| Formula | Symmetry | System | Functional | Remark | Result |
|---|---|---|---|---|---|
| tetragonal Co2PdNi2 | I4/mmm | - | r²SCAN | - | calculated band gap E_g 0.00 eV |
| trigonal Ta2NbWC2 | P3m1 | (11-20) surface, film thickness 6.2 Å | LDA | doubtful: it includes the strain energy of another functional's geometry | γ_surf 3.97 J/m² |
| trigonal Y3PS2 | P-3m1 | (11-20) surface, film thickness 5.8 Å | PBEsol | - | γ_surf 1.36 J/m² |
| Ba2IrPdIn4 | Amm2 | (010) surface, 6.8 Å film | r²SCAN | - | mean nearest-neighbour distance 2.804 Å; slab thickness between the outermost nuclei 5.108 Å; shortest interatomic distance 2.686 Å |
| NbPd8 | I4/mmm | (100) surface, 8.2 Å film | HSE06 | doubtful: it includes the strain energy of another functional's geometry | γ_surf 1.79 J/m² |
| hexagonal Nb4CuGaC2 | P-6m2 | (11-20) surface, film thickness 4.7 Å | HSE12s | - | WF 3.77 eV |
| Mo2AsS2 | P21/m | (110) surface, 11.2 Å film | r²SCAN | doubtful: the cell's symmetry or starting geometry may have kept it from a lower structure | γ_surf 1.68 J/m² |
| monoclinic ScCu5Ga6Si | Cm | small pair separation | r²SCAN | - | density of states N(E) averaged over approximately E_F ± 0.4 eV 0.253 states/eV per atom |